Computed values

crystal  system  functional  remark  result
the reaction Ta(NH)I2* → Ta(NH)I* + I* on N-terminated ε-TaN(10-11)  -  harmonic transition-state theory on rev-vdW-DF2  this method missed its lab check on barriers  200 °C forward rate constant, log10(k/s⁻¹) 9.9; 300 °C forward rate constant, log10(k/s⁻¹) 10.3; 400 °C forward rate constant, log10(k/s⁻¹) 10.6; 300 °C reverse rate constant per site at unit coverages, log10(k/s⁻¹) 9.6
elementary step *BH → *B + *H on Mo(110)  -  harmonic transition-state theory on optB88-vdW//rev-vdW-DF2  the same calculation in rev-vdW-DF2 missed its lab check on barriers  200 °C forward rate constant, log10(k/s⁻¹) 8.4; 300 °C forward rate constant, log10(k/s⁻¹) 9.2; 400 °C forward rate constant, log10(k/s⁻¹) 9.7; 300 °C reverse rate constant per site at unit coverages, log10(k/s⁻¹) 9.2
N(CH₃)₂ ligand loss from adsorbed Al(N(CH₃)₂)(acac) giving surface-bound Al(acac) and N(CH₃)₂ species on RhAl(110) (Al/Rh-terminated)  acac: acetylacetonate  harmonic transition-state theory on optB88-vdW//rev-vdW-DF2  the same calculation in rev-vdW-DF2 missed its lab check on barriers  200 °C forward rate constant, log10(k/s⁻¹) 2.4; 300 °C forward rate constant, log10(k/s⁻¹) 4.4; 400 °C forward rate constant, log10(k/s⁻¹) 5.8; 300 °C reverse rate constant per site at unit coverages, log10(k/s⁻¹) 9.7
reaction Ti(N(CH3)2)2(NH3)Cl2* → Ti(N(CH3)2)2Cl2* + NH3* on N/Ti-terminated TiN(100)  -  harmonic transition-state theory on r²SCAN+rVV10//rev-vdW-DF2  the same calculation in rev-vdW-DF2 missed its lab check on barriers  200 °C forward rate constant, log10(k/s⁻¹) -0.4; 300 °C forward rate constant, log10(k/s⁻¹) 2.1; 400 °C forward rate constant, log10(k/s⁻¹) 3.8; 300 °C reverse rate constant per site at unit coverages, log10(k/s⁻¹) 2.6
NH* → H* + N* on Si-terminated NbSi₂(10-12)  -  harmonic transition-state theory on rev-vdW-DF2  this method missed its lab check on barriers; the surface itself rearranges  200 °C forward rate constant, log10(k/s⁻¹) -0.2; 300 °C forward rate constant, log10(k/s⁻¹) 2.1; 400 °C forward rate constant, log10(k/s⁻¹) 3.8; 300 °C reverse rate constant per site at unit coverages, log10(k/s⁻¹) 2.7
Zn(C₂H₅)* + RhCl₃* → Zn(C₂H₅)Cl* + RhCl₂* on Rh(111)  -  harmonic transition-state theory on r²SCAN+rVV10//rev-vdW-DF2  the same calculation in rev-vdW-DF2 missed its lab check on barriers; only an estimate, as no saddle converged; the slab's lower magnetic state isn't used; a reactant or product has no intact minimum  lg(kf/s⁻¹) at 200 °C, site-normalised, unit coverages 12.2; lg(kf/s⁻¹) at 300 °C, site-normalised, unit coverages 12.3; lg(kf/s⁻¹) at 400 °C, site-normalised, unit coverages 12.3
decomposition of surface-bound CHCCHC to 2 surface-bound CHC fragments on the Ru(0001) facet  -  harmonic transition-state theory on RPBE//rev-vdW-DF2  -  200 °C forward rate constant, log10(k/s⁻¹) 0.3; 300 °C forward rate constant, log10(k/s⁻¹) 2.7; 400 °C forward rate constant, log10(k/s⁻¹) 4.3; 300 °C reverse rate constant per site at unit coverages, log10(k/s⁻¹) 1.8
CHNH₂* ⟶ CNH₂* + H* dissociation on the mixed Ru/Si-terminated (110) facet of RuSi (CsCl type)  -  harmonic transition-state theory on rev-vdW-DF2  this method missed its lab check on barriers  200 °C forward rate constant, log10(k/s⁻¹) 8.2; 300 °C forward rate constant, log10(k/s⁻¹) 8.8; 400 °C forward rate constant, log10(k/s⁻¹) 9.3; 300 °C reverse rate constant per site at unit coverages, log10(k/s⁻¹) 9.2
MoO₂Cl* → MoOCl* + O* on the Si-terminated Mo₅Si₃(110) surface  -  harmonic transition-state theory on RPBE//rev-vdW-DF2  the saddle has no imaginary mode on a rigid slab  200 °C forward rate constant, log10(k/s⁻¹) 12.7; 300 °C forward rate constant, log10(k/s⁻¹) 12.9; 400 °C forward rate constant, log10(k/s⁻¹) 13.1; 300 °C reverse rate constant per site at unit coverages, log10(k/s⁻¹) 10.0
scission of surface-bound SiH(CH₃)₃ into surface-bound SiH(CH₃)₂ and CH₃ on Co(0001)  -  harmonic transition-state theory on RPBE//rev-vdW-DF2  it probably has a faster way to split; the reactant is unbound in this method, so this means little  200 °C forward rate constant, log10(k/s⁻¹) -10.4; 300 °C forward rate constant, log10(k/s⁻¹) -6.7; 400 °C forward rate constant, log10(k/s⁻¹) -4.1
the reaction Al(N(CH3)2)F* → Al(N(CH3)2)* + F* on Al/Ni-terminated NiAl(110)  -  harmonic transition-state theory on rev-vdW-DF2  this method missed its lab check on barriers  200 °C forward rate constant, log10(k/s⁻¹) 2.3; 300 °C forward rate constant, log10(k/s⁻¹) 4.5; 400 °C forward rate constant, log10(k/s⁻¹) 5.9; 300 °C reverse rate constant per site at unit coverages, log10(k/s⁻¹) 13.0
WH* dissociation to W* and H* on the W(110) surface  -  harmonic transition-state theory on optB88-vdW//rev-vdW-DF2  the same calculation in rev-vdW-DF2 missed its lab check on barriers  200 °C forward rate constant, log10(k/s⁻¹) 11.6; 300 °C forward rate constant, log10(k/s⁻¹) 11.8; 400 °C forward rate constant, log10(k/s⁻¹) 12.0; 300 °C reverse rate constant per site at unit coverages, log10(k/s⁻¹) 9.9
CH₃CHCH₂* dissociation to CH₃CHCH* + H* at the (111) surface of nickel  -  harmonic transition-state theory on optB88-vdW//rev-vdW-DF2  the same calculation in rev-vdW-DF2 missed its lab check on barriers  200 °C forward rate constant, log10(k/s⁻¹) 7.9; 300 °C forward rate constant, log10(k/s⁻¹) 8.8; 400 °C forward rate constant, log10(k/s⁻¹) 9.5; 300 °C reverse rate constant per site at unit coverages, log10(k/s⁻¹) 8.1; log10 of the reactive sticking probability at 300 °C -0.1
elementary step SiH₃SiH* → SiH₃* + SiH* on CoSi(100) with mixed Co/Si termination  -  harmonic transition-state theory on rev-vdW-DF2  this method missed its lab check on barriers  200 °C forward rate constant, log10(k/s⁻¹) 9.0; 300 °C forward rate constant, log10(k/s⁻¹) 9.7; 400 °C forward rate constant, log10(k/s⁻¹) 10.1; 300 °C reverse rate constant per site at unit coverages, log10(k/s⁻¹) 10.9
*CH₂CH + *O → *CH₂C + *OH on Cu(111)  -  harmonic transition-state theory on RPBE//rev-vdW-DF2  -  lg(kf/s⁻¹) at 200 °C, site-normalised, unit coverages 4.6; lg(kf/s⁻¹) at 300 °C, site-normalised, unit coverages 6.1; lg(kf/s⁻¹) at 400 °C, site-normalised, unit coverages 7.2; 300 °C reverse rate constant per site at unit coverages, log10(k/s⁻¹) 3.1
MoNCl* + H* → MoN* + HCl* on the Mo/N-terminated β-Mo₂N(001) surface  -  harmonic transition-state theory on optB88-vdW//rev-vdW-DF2  the same calculation in rev-vdW-DF2 missed its lab check on barriers; probably too high; only an estimate, as no saddle converged  lg(kf/s⁻¹) at 200 °C, site-normalised, unit coverages -29.6; lg(kf/s⁻¹) at 300 °C, site-normalised, unit coverages -21.9; lg(kf/s⁻¹) at 400 °C, site-normalised, unit coverages -16.5; 300 °C reverse rate constant per site at unit coverages, log10(k/s⁻¹) -0.5
the reaction CCHC* → CCC* + H* on Al-terminated Al3Ta(110)  -  harmonic transition-state theory on RPBE//rev-vdW-DF2  -  200 °C forward rate constant, log10(k/s⁻¹) -1.1; 300 °C forward rate constant, log10(k/s⁻¹) 1.4; 400 °C forward rate constant, log10(k/s⁻¹) 3.2; 300 °C reverse rate constant per site at unit coverages, log10(k/s⁻¹) 1.5
surface step MoF₆* + Si* ⟶ MoF₅* + SiF* on tetragonal MoSi₂(112) terminated by Si  -  harmonic transition-state theory on r²SCAN+rVV10//rev-vdW-DF2  the same calculation in rev-vdW-DF2 missed its lab check on barriers; the surface itself rearranges; a lower path, on which other bonds change too, may exist; only an estimate, as no saddle converged  lg(kf/s⁻¹) at 200 °C, site-normalised, unit coverages -17.5; lg(kf/s⁻¹) at 300 °C, site-normalised, unit coverages -12.5; lg(kf/s⁻¹) at 400 °C, site-normalised, unit coverages -8.9; 300 °C reverse rate constant per site at unit coverages, log10(k/s⁻¹) -18.6
NH₃* + Cl* reaction yielding NH₂* + HCl* on the Si-terminated (021) face of TiSi₂ in the C49 structure (axis convention a < c < b)  -  harmonic transition-state theory on optB88-vdW//rev-vdW-DF2  the same calculation in rev-vdW-DF2 missed its lab check on barriers  lg(kf/s⁻¹) at 200 °C, site-normalised, unit coverages 3.4; lg(kf/s⁻¹) at 300 °C, site-normalised, unit coverages 5.2; lg(kf/s⁻¹) at 400 °C, site-normalised, unit coverages 6.4; 300 °C reverse rate constant per site at unit coverages, log10(k/s⁻¹) 8.2
the reaction SiCl2F2* → SiCl2F* + F* on Ni/Si-terminated NiSi(111)  -  harmonic transition-state theory on optB88-vdW//rev-vdW-DF2  the same calculation in rev-vdW-DF2 missed its lab check on barriers; the saddle is mainly another motion than the bond's breaking  200 °C forward rate constant, log10(k/s⁻¹) 4.5; 300 °C forward rate constant, log10(k/s⁻¹) 5.8; 400 °C forward rate constant, log10(k/s⁻¹) 6.7; 300 °C reverse rate constant per site at unit coverages, log10(k/s⁻¹) -4.3; log10 of the reactive sticking probability at 300 °C -6.8
the reaction CH2NH2* → CHNH2* + H* on Al/Sc-terminated Al3Sc(111)  -  harmonic transition-state theory on optB88-vdW//rev-vdW-DF2  the same calculation in rev-vdW-DF2 missed its lab check on barriers  200 °C forward rate constant, log10(k/s⁻¹) 2.1; 300 °C forward rate constant, log10(k/s⁻¹) 4.0; 400 °C forward rate constant, log10(k/s⁻¹) 5.3; 300 °C reverse rate constant per site at unit coverages, log10(k/s⁻¹) 1.3
decomposition of surface-bound NCCN to 2 surface-bound CN fragments on the Ir(211) facet  -  harmonic transition-state theory on RPBE//rev-vdW-DF2  -  200 °C forward rate constant, log10(k/s⁻¹) 9.2; 300 °C forward rate constant, log10(k/s⁻¹) 10.0; 400 °C forward rate constant, log10(k/s⁻¹) 10.6; 300 °C reverse rate constant per site at unit coverages, log10(k/s⁻¹) 1.7
Al–ligand bond cleavage in Al(N(CH₃)₂)(CH₃)* yielding Al(CH₃)* + N(CH₃)₂* on the Al-terminated γ-TiAl (110) facet  -  harmonic transition-state theory on optB88-vdW//rev-vdW-DF2  the same calculation in rev-vdW-DF2 missed its lab check on barriers  200 °C forward rate constant, log10(k/s⁻¹) 5.8; 300 °C forward rate constant, log10(k/s⁻¹) 7.1; 400 °C forward rate constant, log10(k/s⁻¹) 8.0; 300 °C reverse rate constant per site at unit coverages, log10(k/s⁻¹) 8.5
PF₂O* dissociation to PF₂* + O* at the (111) surface of platinum  -  harmonic transition-state theory on r²SCAN+rVV10//rev-vdW-DF2  the same calculation in rev-vdW-DF2 missed its lab check on barriers  200 °C forward rate constant, log10(k/s⁻¹) -10.3; 300 °C forward rate constant, log10(k/s⁻¹) -6.3; 400 °C forward rate constant, log10(k/s⁻¹) -3.4; 300 °C reverse rate constant per site at unit coverages, log10(k/s⁻¹) 0.2
reaction Al(C2H5)(acac)* → Al(acac)* + C2H5* on Al/Ir-terminated IrAl(110)  acac: acetylacetonate  harmonic transition-state theory on RPBE//rev-vdW-DF2  -  200 °C forward rate constant, log10(k/s⁻¹) 13.0; 300 °C forward rate constant, log10(k/s⁻¹) 13.1; 400 °C forward rate constant, log10(k/s⁻¹) 13.1; 300 °C reverse rate constant per site at unit coverages, log10(k/s⁻¹) 3.7
SiCl₂N(C(CH₃)(NCH(CH₃)₂))(CH(CH₃)₂)* → SiClN(C(CH₃)(NCH(CH₃)₂))(CH(CH₃)₂)* + Cl* on the Co/Si-terminated CoSi₂(110) surface  -  harmonic transition-state theory on RPBE//rev-vdW-DF2  the saddle has no imaginary mode on a rigid slab  200 °C forward rate constant, log10(k/s⁻¹) 8.5; 300 °C forward rate constant, log10(k/s⁻¹) 9.4; 400 °C forward rate constant, log10(k/s⁻¹) 9.9; 300 °C reverse rate constant per site at unit coverages, log10(k/s⁻¹) 6.6
Si₃H₈* → SiH₃SiHSiH₃* + H* on the Si-terminated TaSi₂(10-12) surface  -  harmonic transition-state theory on rev-vdW-DF2  this method missed its lab check on barriers; the barrier may be too low, as DFT didn't follow the whole path; it probably has a faster way to split  200 °C forward rate constant, log10(k/s⁻¹) 11.0; 300 °C forward rate constant, log10(k/s⁻¹) 11.5; 400 °C forward rate constant, log10(k/s⁻¹) 11.9; log10 of the reactive sticking probability at 300 °C 0.0